## rhombohedral TiLa2CaO6 (R-3)
DD-r2SCANH results
calculated band gap: 5.5 eV